DFT results

Hf3Ti2Ge3 [P6_3/mcm], (10-11) face / PBEsol / electron work function 3.70 eV